Simulation summary

CdMg3SeTe3 (space group P3m1) / HSE (remark: without LO-TO splitting) / ω_max(Γ) 301 cm⁻¹
Mg2Hg2S3Se (space group R3m) / r²SCAN (remark: without LO-TO splitting) / ω_max(Γ) 362 cm⁻¹
TiVCr₄ (space group F4̄3m), in the TiTaCr₄ lattice / HSE (remark: without LO-TO splitting) / ω_max(Γ) 407 cm⁻¹
In₃GaAs₃Sb (space group Pm), uniaxial ε_[001] = +1.5%, ε⊥ = 0 / PET-OMat-S (machine-learned potential) (remark: without LO-TO splitting) / ω_max(Γ) 207 cm⁻¹
tetragonal CHN, 4.5 GPa / vdW-DF-C09 (remark: without LO-TO splitting) / ω_max(Γ) 2743 cm⁻¹
Y₂Sc₂AlN₅ (space group R3m), uniaxial ε_[11̄00] = +2%, ε⊥ = 0 / GGA-PBEsol (remark: without LO-TO splitting) / ω_max(Γ) 627 cm⁻¹
Pb2ZrTiO6 (space group Cm), -1.5% biaxial strain in the (010) plane / r²SCAN (remark: without LO-TO splitting) / ω_max(Γ) 756 cm⁻¹
TaW2B6 (space group R-3m) / PET-OMAD-S (machine-learned potential) (remark: without LO-TO splitting) / ω_max(Γ) 883 cm⁻¹
MgBeSi2As4 (space group I-4) / GGA-PBEsol (remark: without LO-TO splitting) / ω_max(Γ) 478 cm⁻¹
PtCd₅ (space group Cmmm), in the PtAu₅ lattice / GGA-PBEsol (remark: without LO-TO splitting) / ω_max(Γ) 197 cm⁻¹
gallium orthovanadate (space group Fd3̄m) / r2SCAN+D3(BJ)-ATM (remark: without LO-TO splitting) / ω_max(Γ) 996 cm⁻¹
LuRu2RhB2 (space group Cmmm) / PET-OMat-S (machine-learned potential) (remark: without LO-TO splitting) / ω_max(Γ) 625 cm⁻¹